Q: What does RPBE give for Pt at the (10-12)[1-210] symmetric tilt grain boundary in hcp Ru (one solute atom per 0.69 nm²) (remark: the same calculation in r2SCAN missed its lab check)?
A: The minimum segregation energy over all sites, relative to a substitutional site in bulk Ru (negative if bound) is -0.17 eV.